| compound | symmetry | theory | result |
|---|---|---|---|
| Mn3 Ni1 Zr2 | R-3m | DFT (r2SCAN) | magnetization M 1.23 Bohr magnetons per atom |
| Ag2 O4 Si1 Zn1 | Pc | hybrid DFT (HSE06) | first-stage gravimetric O2 release capacity 4.3 % |
| (201)-oriented Fe1 Ge1 surface | C2/m | DFT (r2SCAN) | surface energy σ 1.33 J m-2 |
| Ge7 Os1 Te16 | I-4 | r2SCAN+rVV10 | ρ_calc 5.78 g/cm^3; energy relative to the most stable decomposition products 105 meV atom⁻¹; E_coh per atom 3.17 eV per atom |
| (11-23)-oriented Ge4 Ni6 Y1 surface | R-3m | DFT (r2SCAN) | surface energy σ 1.11 J m-2 |
| Na7Sr8Mn8PdH48 | P1 | hybrid DFT (HSE06) | enthalpy of formation -0.25 eV per atom |
| La4Ru | I41/amd | r2SCAN+rVV10 | magnetization M 0.00 Bohr magnetons per atom |
| Cu5 Er4 K3 Te10 | Pmn2_1 | r2SCAN+rVV10 | atomic volume 27.9 Å³/atom |